DFT results

When tetrakis(dimethylamido)zirconium adsorbed on amorphous Si3N4 with 4.3 NH2 and 4.3 NH per nm² (1.16 nm² cell) is calculated with transition-state theory on ωB97M-V//r2SCAN+rVV10 (remark: not checked against measurements; one patch of a glass that a learned potential made; the slab has a lower form), the molecular desorption activation energy from the local Arrhenius slope at 250 °C is 1.21 eV, the log10 of the rate coefficient for molecular desorption in s⁻¹ at 150 °C is 6.5, the log10 of the rate coefficient for molecular desorption in s⁻¹ at 250 °C is 9.2, the log10 of the rate coefficient for molecular desorption in s⁻¹ at 350 °C is 11.1 and the log10 of the rate coefficient for molecular desorption in s⁻¹ at 450 °C is 12.4.
When the reaction O-InCl2* + H2O → O-InCl(OH)* + HCl (co-reactant's ligand exchange; following O-H* + InCl3 → O-InCl2* + HCl; the grafted In is bonded to three O of the surface) on amorphous InGaZnO₄ with 6.9×10¹⁴ OH/cm² (cell cross-section 1.16 nm² parallel to the surface) is calculated with RPBE//r2SCAN+rVV10 (remark: not checked against measurements; one patch of a glass that a learned potential made), the adsorption energy of the reactant before it reacts (negative values mean binding) is -0.49 eV and the energy of the separated products relative to the separated reactants is 0.38 eV.
When a C atom (bonded to 3 H and C; C-C 1.48 Å) of intact adsorbed acetone on bare α-Al2O3(0001) (coverage 0.73 per nm²) is calculated with r2SCAN+rVV10, the smallest bond length d(C–H) is 1.09 Å, the max. C-H bond distance is 1.10 Å and the height z (z = 0 at the top heavy atom of the adsorbate-free surface) is 2.6 Å.
We ran r2SCAN+rVV10 on a Si atom (in H2ISi; bonded to 2 H and I, and to Ge of the surface) of reacted SiH2I2 (split into H2ISi (on Ge) and I (on Ge)) on p(2×2) asymmetric-dimer reconstruction of clean Ge(100) (0.78 nm⁻² coverage) (remark: other products may be lower) and found that its length of the Si–H bond is 1.48 Å, its length of the Si–I bond is 2.55 Å, its adsorbate–surface Si–Ge bond length is 2.38 Å and its height z (z = 0 at the top heavy atom of the adsorbate-free surface) is 1.6 Å.
We ran r2SCAN+rVV10 on B-doped wurtzite AlN with B on 8.33% of cation sites ((0001) thin film under +2% biaxial strain, one quasirandom Al₄₄B₄N₄₈ supercell, monodomain state) (remark: this method missed its lab check) and found that its clamped-film piezoelectric coefficient d33,f along the film normal is 5.55 pm/V.
When a surface Hf atom (bonded to 4 O and 4 F; 2.4 Å below the adsorbate-free surface's top heavy atom) beside reacted AlMe3 (split into CH3Al (on F) and C2H6 (with no bond to the surface)) on fluorinated monoclinic HfO2(-111), with 18.3 F per nm² (coverage 0.76 per nm²) is calculated with r2SCAN ΔSCF on r2SCAN+rVV10 geometries (remark: its lab check passed, but had no case like this; the surface is metastable, as it has a lower form; other products may be lower; less sure for a transition metal in a compound), the initial-state contribution to the Hf 4f7/2 core-level shift relative to the substrate peak is -0.15 eV.
When the C interstitial (Cᵢ) in diamond cubic elemental silicon (charge +1, spin 1/2, about C2v symmetry, nucleus: Si with 1 C at 1.85 Å and 3 Si at 2.34 to 2.45 Å, 1.85 Å from the atom with the most spin, mean of 2 alike) is calculated with hybrid DFT (HSE06) (remark: the isotropic part lacks core polarization), the isotropic hyperfine constant a(²⁹Si) is 32.0 MHz and the A_dip(²⁹Si) (A∥ = A_iso + 2A_dip) is 0.42 MHz.
When the reaction Si-CH3 + HCl → Si-Cl + CH4 of one molecule with one Si-CH3 bond in amorphous carbon-doped silicon oxide (SiCOH) with a methyl/Si molar ratio of unity (represented by Si₂₂C₂₂O₃₃H₆₆) (scission of one 1.85 Å bond chosen for its low-lying transition state, with 2 O and 2 C around the attacked silicon and 3 H and 1 Si around the leaving carbon, whose other bonds lie 111°, 111° and 113° from it) is calculated with transition-state theory on r2SCAN+rVV10 (remark: not checked against measurements; the glass is a bond-switching model; no tunnelling or back reaction), the log10 of the pre-exponential factor in s⁻¹ at 900 °C, including the zero-point contribution is 12.4.
When W on Ge's site in zinc-blende GeSi (F-43m) is calculated with DFT (r2SCAN) (remark: the spin is unsure), the unpaired electron number in the q = 0 state is 2, the unpaired electron number in the q = -1 state is 1, the unpaired electron number in the q = -2 state is 0.0, the μ_W in the PAW sphere at defect charge state q = 0 is 1.52 Bohr magnetons and the μ_W in the PAW sphere at defect charge state q = -1 is 0.76 Bohr magnetons.
When the reaction HCOOH* + I* → HCOO* + HI* on the Mo(321) surface is calculated with harmonic transition-state theory on optB88-vdW//rev-vdW-DF2 (remark: the same calculation in rev-vdW-DF2 missed its lab check on barriers), the log10 of the forward rate constant in s⁻¹ at 200 °C, per site at unit coverages is 1.9, the log10 of the forward rate constant in s⁻¹ at 300 °C, per site at unit coverages is 3.8, the log10 of the forward rate constant in s⁻¹ at 400 °C, per site at unit coverages is 5.2 and the log10(k_rev/s⁻¹) at 300 °C, per site at unit coverages is 10.9.
When the aqueous half-reaction [Ce(C3H3O4)(OH)(H2O)6]²⁺ + H2O + e⁻ ⇌ [Ce(C3H2O4)(H2O)8]⁺ (ligand, in any protonation state: malonate) is calculated with PBE0-D3(BJ)/SMD//B3LYP-D4 with no outer waters and a literature proton hydration energy (remark: the same calculation in ωB97M-V/SMD missed its lab check; the method's mean absolute error on like measurements is 0.38 V), the E° vs SHE is 1.71 V.
When a Zn atom (bonded to 4 O; 3.65 Å from the defect) at interstitial H (charge +1; as a hydroxyl; nearest metals In at 2.5 Å, In at 2.7 Å, In at 2.7 Å, In at 2.7 Å and Zn at 2.7 Å) in In-Ga-Zn oxide (amorphous, 2:2:1 metal atomic ratio) is calculated with LAK on r2SCAN geometries (remark: such values missed their lab check; a learned potential made the glass; includes a lasting rearrangement of the glass), the nuclear quadrupole coupling constant C_Q of ⁶⁷Zn is 16.3 MHz.